First-principles data

1. InAlP₂ (space group P-4m2) with 12.5% of the Al atoms replaced by Si (1.4×10²¹ cm⁻³), ordered alloy supercell, periodic charge-neutral doping, pristine r2SCAN lattice constants, SOC not included: TASK on r²SCAN geometries (remark: not checked against measurements) height of the conduction valley at 0.21 of the Γ-to-Z distance above the conduction band minimum in the pristine host 0.108 eV, Δ(E_valley − E_CBM) on doping for the conduction valley at fraction 0.21 from Γ toward Z -0.031 eV, energy of the R-point conduction-band valley above the conduction-band minimum (undoped host) 0.102 eV, doping-induced change in the R conduction-valley energy relative to the CBM 0.013 eV
2. P-4m2 InAlP₂ with 3.4×10²⁰ Zn atoms/cm³ occupying 3.12% of the In positions, ordered alloy supercell, periodic charge-neutral doping, pristine r2SCAN lattice constants, SOC not included: DFT-r2SCAN (remark: not checked against measurements) height of the conduction valley at 0.21 of the Γ-to-Z distance above the conduction band minimum in the pristine host 0.134 eV, Δ(E_valley − E_CBM) on doping for the conduction valley at fraction 0.21 from Γ toward Z -0.005 eV, energy of the R-point conduction-band valley above the conduction-band minimum (undoped host) 0.267 eV, doping-induced change in the R conduction-valley energy relative to the CBM -0.007 eV
3. InAlP₂:S (space group P-4m2) with S substituting 1.56% of P, [S_P] = 3.4×10²⁰ cm⁻³, ordered alloy supercell, periodic charge-neutral doping, pristine r2SCAN lattice constants, SOC not included: DFT-r2SCAN (remark: not checked against measurements) height of the conduction valley at 0.21 of the Γ-to-Z distance above the conduction band minimum in the pristine host 0.133 eV, Δ(E_valley − E_CBM) on doping for the conduction valley at fraction 0.21 from Γ toward Z -0.007 eV, energy of the R-point conduction-band valley above the conduction-band minimum (undoped host) 0.264 eV, doping-induced change in the R conduction-valley energy relative to the CBM 0.000 eV
4. substitutionally C-doped InAlP₂ (P-4m2, 6.25% of P sites, 1.4×10²¹ cm⁻³), ordered alloy supercell, periodic charge-neutral doping, pristine r2SCAN lattice constants, SOC not included: HSE06 on r²SCAN geometries (remark: not checked against measurements) height of the conduction valley at 0.21 of the Γ-to-Z distance above the conduction band minimum in the pristine host 0.136 eV, Δ(E_valley − E_CBM) on doping for the conduction valley at fraction 0.21 from Γ toward Z -0.074 eV, energy of the R-point conduction-band valley above the conduction-band minimum (undoped host) 0.327 eV, doping-induced change in the R conduction-valley energy relative to the CBM -0.061 eV